Computed values

At the r²SCAN level, orthorhombic Bi3Pd4Ca2 (Cmce) shows a real permittivity ε′ at 633 nm of -4.0 and an imaginary part of the relative permittivity at 633 nm of 14. According to r²SCAN, tetragonal SnZn3Rh4 (P4/mmm) has a real permittivity ε′ at 633 nm of 1.2 and an imaginary part of the relative permittivity at 633 nm of 18. At the r²SCAN level, cubic Cu2Ni6N (Fm-3m) shows a real permittivity ε′ at 633 nm of -3.1 and an imaginary part of the relative permittivity at 633 nm of 18. At the r²SCAN level, Pd8Al2Sb (Imm2) shows a real permittivity ε′ at 633 nm of -3.8 and an imaginary part of the relative permittivity at 633 nm of 18. At the r²SCAN level, tetragonal ZnAg8 (I4/mmm) shows a real permittivity ε′ at 633 nm of -20 and an imaginary part of the relative permittivity at 633 nm of 1.9. According to r²SCAN, tetragonal Ag4MgSc5 (P4/mmm) has a real permittivity ε′ at 633 nm of -3.1 and an imaginary part of the relative permittivity at 633 nm of 8.8. According to r²SCAN, tetragonal GaRu4Sc3 (P4/mmm) has a real permittivity ε′ at 633 nm of 1.6 and an imaginary part of the relative permittivity at 633 nm of 9.1. According to r²SCAN, cubic GaRhFe2 (F-43m) has a real permittivity ε′ at 633 nm of -7.2 and an imaginary part of the relative permittivity at 633 nm of 25. According to r2SCAN+rVV10, tetragonal BiHfCa (P4/nmm) has a real permittivity ε′ at 633 nm of -0.05 and an imaginary part of the relative permittivity at 633 nm of 15. At the r²SCAN level, Au4InSn2Bi (I4/mmm) shows a real permittivity ε′ at 633 nm of -30 and an imaginary part of the relative permittivity at 633 nm of 18. According to r²SCAN, tetragonal AgNi2Y3 (P4/mmm) has a real permittivity ε′ at 633 nm of -2.3 and an imaginary part of the relative permittivity at 633 nm of 8.5. According to r²SCAN, RuSi (Pnma) has a real permittivity ε′ at 633 nm of 8.3 and an imaginary part of the relative permittivity at 633 nm of 16. According to r²SCAN, La2PdAu2 (C2/m) has a real permittivity ε′ at 633 nm of -4.7 and an imaginary part of the relative permittivity at 633 nm of 12. At the r2SCAN+rVV10 level, Y2NiSb4 (P-4m2) shows a real permittivity ε′ at 633 nm of -3.7 and an imaginary part of the relative permittivity at 633 nm of 9.0. According to r²SCAN, orthorhombic Ag3MgBa4 (Pmm2) has a real permittivity ε′ at 633 nm of -6.4 and an imaginary part of the relative permittivity at 633 nm of 7.5. According to r²SCAN, trigonal Ag2PdMg6 (P-3m1) has a real permittivity ε′ at 633 nm of -23 and an imaginary part of the relative permittivity at 633 nm of 24. According to r²SCAN, tetragonal Al4CoCa2Ge2 (I4/mmm) has a real permittivity ε′ at 633 nm of 11 and an imaginary part of the relative permittivity at 633 nm of 16. According to r²SCAN, tetragonal RhFe3 (P4/mmm) has a real permittivity ε′ at 633 nm of -0.41 and an imaginary part of the relative permittivity at 633 nm of 27. At the r²SCAN level, monoclinic Sn3PtCa2 (Cm) shows a real permittivity ε′ at 633 nm of 2.2 and an imaginary part of the relative permittivity at 633 nm of 23. According to r²SCAN, tetragonal BiCuPd6 (P4/mmm) has a real permittivity ε′ at 633 nm of -8.2 and an imaginary part of the relative permittivity at 633 nm of 28. At the r²SCAN level, orthorhombic Al6Cu5Ni (Cmmm) shows a real permittivity ε′ at 633 nm of -12 and an imaginary part of the relative permittivity at 633 nm of 35. At the r²SCAN level, orthorhombic Cu2Sc2Y (Cmcm) shows a real permittivity ε′ at 633 nm of -2.7 and an imaginary part of the relative permittivity at 633 nm of 11. According to r²SCAN, orthorhombic InNb5 (Cmmm) has a real permittivity ε′ at 633 nm of -6.2 and an imaginary part of the relative permittivity at 633 nm of 30. According to r²SCAN, Sr2BiF8 (Immm) has a real permittivity ε′ at 633 nm of 1.7 and an imaginary part of the relative permittivity at 633 nm of 1.1.